First-principles data

W5Co2MnNi2 in P4/mmm, tetragonal
functional: PBE
remark: doubtful: it includes the strain energy of another functional's geometry
E_f: 0.23 eV per atom